Calculated properties

tin disulfide (SnS2), nanosheet by rev-vdW-DF2 => calculated band gap 1.5 eV
calcium disulfide (CaS2) (Pna2_1, #33) by DFT (r2SCAN) => calculated band gap 2.5 eV